optB88-vdW//r²SCAN+rVV10 run on bare Ru(0001), (1-ethyl-1,4-cyclohexadiene)(ethylbenzene)ruthenium adsorbed on a full inhibitor layer of acetylacetone (enol) (bound by Hacac → C5H7O2* + ½ H2; 2.5 per nm²), 1.57 nm² cell (remark: not checked against measurements) finished: adsorption energy of the intact molecule, negative when bound = -1.24 eV